CuPN2 (I-42d) / a calculation of effective masses (r2SCAN on HSE06's structure, without spin-orbit coupling) / splitting between the spin-up and spin-down conduction band minima: 0.00 eV / vertical energy gap from the conduction band edge to the next band up: 0.24 eV / smallest energy separation to the next band among states near the valence band maximum: 0.00 eV / effective hole mass m_h* along the direction of smallest mass: 3.40 m0 / highest hole effective mass in any crystal direction: 6.32 m0 / magnitude of the exchange splitting of the valence band edge: 0.00 eV
RaCu2GeS4 (P3121) / a calculation of effective masses (r2SCAN on HSE06's structure, without spin-orbit coupling) / splitting between the spin-up and spin-down conduction band minima: 0.00 eV / vertical energy gap from the conduction band edge to the next band up: 0.85 eV / smallest energy separation to the next band among states near the valence band maximum: 0.00 eV / effective hole mass m_h* along the direction of smallest mass: 1.01 m0 / highest hole effective mass in any crystal direction: 7.40 m0 / magnitude of the exchange splitting of the valence band edge: 0.00 eV
enargite-type Cu₃PS₄ / a calculation of effective masses (r2SCAN on HSE06's structure, without spin-orbit coupling) / splitting between the spin-up and spin-down conduction band minima: 0.00 eV / vertical energy gap from the conduction band edge to the next band up: 0.38 eV / smallest energy separation to the next band among states near the valence band maximum: 0.00 eV / effective hole mass m_h* along the direction of smallest mass: 0.77 m0 / highest hole effective mass in any crystal direction: 1.54 m0 / magnitude of the exchange splitting of the valence band edge: 0.00 eV
Ca₂HfO₄ (Pbam) / a calculation of effective masses (r2SCAN on HSE06's structure, without spin-orbit coupling) / splitting between the spin-up and spin-down conduction band minima: 0.00 eV / vertical energy gap from the conduction band edge to the next band up: 0.51 eV / smallest energy separation to the next band among states near the valence band maximum: 0.00 eV / effective hole mass m_h* along the direction of smallest mass: 1.99 m0 / highest hole effective mass in any crystal direction: 5.24 m0 / magnitude of the exchange splitting of the valence band edge: 0.00 eV
CaLa₃AlS₇ (P6₃) / a calculation of effective masses (r2SCAN on HSE06's structure, without spin-orbit coupling) / splitting between the spin-up and spin-down conduction band minima: 0.00 eV / vertical energy gap from the conduction band edge to the next band up: 0.22 eV / smallest energy separation to the next band among states near the valence band maximum: 0.00 eV / effective hole mass m_h* along the direction of smallest mass: 1.05 m0 / highest hole effective mass in any crystal direction: 1.09 m0 / magnitude of the exchange splitting of the valence band edge: 0.00 eV
Mg₅SeS₄ (I4/mmm) / a calculation of effective masses (r2SCAN on HSE06's structure, without spin-orbit coupling) / splitting between the spin-up and spin-down conduction band minima: 0.00 eV / vertical energy gap from the conduction band edge to the next band up: 0.59 eV / smallest energy separation to the next band among states near the valence band maximum: 0.00 eV / effective hole mass m_h* along the direction of smallest mass: 0.95 m0 / highest hole effective mass in any crystal direction: 1.26 m0 / magnitude of the exchange splitting of the valence band edge: 0.00 eV
Bi2Ge2Se5 (P-3m1) / DFT-r2SCAN / splitting between the spin-up and spin-down conduction band minima: 0.00 eV / vertical energy gap from the conduction band edge to the next band up: 0.68 eV / smallest energy separation to the next band among states near the valence band maximum: 0.54 eV / effective hole mass m_h* along the direction of smallest mass: 0.13 m0 / highest hole effective mass in any crystal direction: 0.35 m0 / magnitude of the exchange splitting of the valence band edge: 0.00 eV
MgAl₂GeN₄ (I4̄2m) / a calculation of effective masses (r2SCAN on HSE06's structure, without spin-orbit coupling) / splitting between the spin-up and spin-down conduction band minima: 0.00 eV / vertical energy gap from the conduction band edge to the next band up: 0.10 eV / smallest energy separation to the next band among states near the valence band maximum: 0.00 eV / effective hole mass m_h* along the direction of smallest mass: 1.97 m0 / highest hole effective mass in any crystal direction: 2.06 m0 / magnitude of the exchange splitting of the valence band edge: 0.00 eV
BaSr₃O₄ (Pm3̄m) / a calculation of effective masses (r2SCAN on HSE06's structure, without spin-orbit coupling) / splitting between the spin-up and spin-down conduction band minima: 0.00 eV / vertical energy gap from the conduction band edge to the next band up: 0.00 eV / smallest energy separation to the next band among states near the valence band maximum: 0.00 eV / effective hole mass m_h* along the direction of smallest mass: 0.93 m0 / highest hole effective mass in any crystal direction: 0.93 m0 / magnitude of the exchange splitting of the valence band edge: 0.00 eV
K₂ZnTiO₄ (Pca2₁) / a calculation of effective masses (r2SCAN on HSE06's structure, without spin-orbit coupling) / splitting between the spin-up and spin-down conduction band minima: 0.00 eV / vertical energy gap from the conduction band edge to the next band up: 0.73 eV / smallest energy separation to the next band among states near the valence band maximum: 0.00 eV / effective hole mass m_h* along the direction of smallest mass: 10.94 m0 / highest hole effective mass in any crystal direction: 30.06 m0 / magnitude of the exchange splitting of the valence band edge: 0.00 eV
chalcopyrite CdGeP₂ / DFT-r2SCAN / splitting between the spin-up and spin-down conduction band minima: 0.00 eV / vertical energy gap from the conduction band edge to the next band up: 0.49 eV / smallest energy separation to the next band among states near the valence band maximum: 0.15 eV / effective hole mass m_h* along the direction of smallest mass: 0.22 m0 / highest hole effective mass in any crystal direction: 0.47 m0 / magnitude of the exchange splitting of the valence band edge: 0.00 eV
GeSiS₄ (I4̄) / a calculation of effective masses (r2SCAN on HSE06's structure, without spin-orbit coupling) / splitting between the spin-up and spin-down conduction band minima: 0.00 eV / vertical energy gap from the conduction band edge to the next band up: 1.32 eV / smallest energy separation to the next band among states near the valence band maximum: 0.20 eV / effective hole mass m_h* along the direction of smallest mass: 1.61 m0 / highest hole effective mass in any crystal direction: 1.62 m0 / magnitude of the exchange splitting of the valence band edge: 0.00 eV
La3CdAlS7 (P63) / a calculation of effective masses (r2SCAN on HSE06's structure, without spin-orbit coupling) / splitting between the spin-up and spin-down conduction band minima: 0.00 eV / vertical energy gap from the conduction band edge to the next band up: 0.41 eV / smallest energy separation to the next band among states near the valence band maximum: 0.00 eV / effective hole mass m_h* along the direction of smallest mass: 1.86 m0 / highest hole effective mass in any crystal direction: 2.85 m0 / magnitude of the exchange splitting of the valence band edge: 0.00 eV
Sr₃In₂O₆ (I4/mmm) / a calculation of effective masses (r2SCAN on HSE06's structure, without spin-orbit coupling) / splitting between the spin-up and spin-down conduction band minima: 0.00 eV / vertical energy gap from the conduction band edge to the next band up: 2.06 eV / smallest energy separation to the next band among states near the valence band maximum: 0.05 eV / effective hole mass m_h* along the direction of smallest mass: 0.63 m0 / magnitude of the exchange splitting of the valence band edge: 0.00 eV / vertical energy spacing from the valence band edge to the next band below: 0.05 eV
Tl2ZrO3 (P21/m) / DFT-r2SCAN / splitting between the spin-up and spin-down conduction band minima: 0.00 eV / vertical energy gap from the conduction band edge to the next band up: 0.05 eV / smallest energy separation to the next band among states near the valence band maximum: 0.48 eV / effective hole mass m_h* along the direction of smallest mass: 0.43 m0 / highest hole effective mass in any crystal direction: 3.62 m0 / magnitude of the exchange splitting of the valence band edge: 0.00 eV
LiTl₃O₂ (C2/m) / DFT-r2SCAN / splitting between the spin-up and spin-down conduction band minima: 0.00 eV / vertical energy gap from the conduction band edge to the next band up: 1.02 eV / smallest energy separation to the next band among states near the valence band maximum: 0.22 eV / effective hole mass m_h* along the direction of smallest mass: 0.81 m0 / highest hole effective mass in any crystal direction: 2.39 m0 / magnitude of the exchange splitting of the valence band edge: 0.00 eV